DFT results

According to the study of adsorption in HSE06+D4 (starting from r²SCAN+rVV10's structures), the (11-20) surface of Tl3AsSe3 (R3m) has a sulfur adsorption energy E_ads at the HSE06-D4 level of -0.02 eV.
According to r²SCAN+rVV10, orthorhombic CdZn₄Se₄S (Imm2) has a theoretical energy gap of 1.76 eV.
At the r2SCAN meta-GGA level, the (0001) surface of alpha-quartz SiO2 (P3121) shows a surface energy per unit area of 2.57 J m⁻². Measurements on SiO2 (quartz, P3121) find a mean surface energy of 0.78 J/m² (powder).
At the r2SCAN meta-GGA level, Ta4Nb5W2 (P-1) (face: (1 1 -2)) shows an E_surf of the energetically most favourable (112̄) termination of 2.35 J m⁻² and a work function Φ of the (112̄) surface (lowest-energy termination) of 4.70 eV.
At the r2SCAN meta-GGA level, tetragonal Mn₂Ga₃ (I4/mmm) shows a V/N of 14.5 Å³/atom.
According to r²SCAN+U, monoclinic NiSn(BO₃)₂ (P2/c) has a bulk modulus B0 of 175 GPa.
At the an optimally tuned hybrid (PBE-based) level, triclinic Lu₄Hf₃O₁₂ (P1̄) shows an optimally tuned short-range exact-exchange fraction of 28.5 % and a spread of the WF selected for tuning of 1.12 Å².
According to r2SCAN meta-GGA, the (010) surface plane of monoclinic Li₅GaGe₂O₈ (Pc) has a surface energy per unit area of 1.21 J m⁻².
According to HSE06 hybrid DFT, monoclinic Cu₂GaSe₂S (Cc) has a theoretical energy gap of 0.00 eV.
At the r2SCAN meta-GGA level, a dilute Pt solute in Fe2Ir3 (R-3m) shows a solution enthalpy ΔH_sol of platinum of -0.48 eV, a ΔH_sol(Pt) at saturation of -0.17 eV and a volume change per Pt solute atom of 3.2 Å3.
At the DFT (PBEsol) level, tetragonal Sc₂TiCo₅B₂ (P4/mbm) shows a magnetic moment of 0.00 μB/atom.
According to r²SCAN+rVV10, the (001) surface plane of tetragonal lithium scandate (LiScO₂) (I4₁/amd) has an E_vac − E_VBM of 5.04 eV.
At the r2SCAN meta-GGA level, the (170) surface plane of orthorhombic Ca₃Pt₂Bi₃ (Cmcm) (remark: perhaps lowered by a distortion) shows a surface energy per unit area of 0.57 J m⁻².
At the DFT (PBEsol) level, tetragonal YHfSn (P4/nmm) shows a theoretical energy gap of 0.00 eV.
According to r2SCAN meta-GGA, the (114) surface plane of tetragonal Y₂NiAl₄Ge₂ (I4/mmm) (spin-unpolarized) has a surface energy per unit area of 1.17 J m⁻².
At the r2SCAN meta-GGA level, orthorhombic Ti₂Co₃Pt₃ (Pmmm) shows a shear modulus of 119 GPa and a tensile modulus of 301 GPa.
According to r²SCAN+rVV10, tetragonal ScB₄ (P4/mbm) has a mean surface energy of the equilibrium morphology of 1.98 J m⁻², a largest {hkl} Wulff area fraction of 61 %, a Wulff shape flatness of 1.07, an elongation of the equilibrium crystal shape of 1, an equilibrium crystal shape (ECS) sphericity Ψ of 0.92 and a formation energy E_f of 5 nm NPs of -0.382 eV per atom.
According to r²SCAN+rVV10, the (001) surface plane of monoclinic TiVSe₄ (P2/m) has a surface energy per unit area of 0.19 J m⁻².
According to r2SCAN meta-GGA, the (021) surface of GdFeNi4 (Cmmm) has a surface energy per unit area of 2.14 J m⁻².
At the r2SCAN meta-GGA level, cubic Ba₂TbSbO₆ (Fm3̄m) shows a formation enthalpy of -2.95 eV per atom.
At the GW (G0W0@r²SCAN) level, tetragonal Zn₂GeSe₄ (I4̄2m) (start: r²SCAN) shows a theoretical energy gap of 2.86 eV.
According to r2SCAN meta-GGA, hexagonal Ti₄SiN₂ (P6₃/mmc) (remark: the magnetic order is undecided) has a largest site-resolved magnetic moment of 0.23 μB, a μ_0M_s of 0.12 T, an abs(P(EF)) of 16 % and an energy gain of the FM state over the most stable alternative spin configuration of 1 meV per magnetic atom.
At the r2SCAN meta-GGA level, monoclinic Ba₂Ca(BO₃)₂ (C2/m) shows a calculated density of 4.72 g/cm^3, an energy relative to the most stable decomposition products of -35 meV/atom and an atomisation energy per atom of 6.31 eV per atom.
According to r2SCAN meta-GGA, α-Sr₂GeN₂ has a formation enthalpy of -0.82 eV per atom.